At the HSE06 level, AlInGe2O7 (Imma) (remark: doubtful: the cell and its end members may not have kept one structure) shows an excess enthalpy over a mechanical mixture of Fd-3m In2Ge2O7 and Fd-3m Al2Ge2O7 of -5.075 meV atom⁻¹.
According to TM, Al3InGe4O14 (R-3m, #166) (remark: doubtful: the cell and its end members may not have kept one structure) has an excess enthalpy over a mechanical mixture of Fd-3m In2Ge2O7 and Fd-3m Al2Ge2O7 of -1.541 meV atom⁻¹.